At the RPBE level, the coincidence interface of Ir(111) with Ti-terminated TiN(111) (near-coincidence 16:13 cell, rotated through 13.9°, TiN layer under 0.8% and 0.8% in-plane strain) (remark: not checked against measurements; an idealized interface) shows a W_sep for cleavage within the Ir, interfacial Ir layer left on the interface of 2.91 J/m2.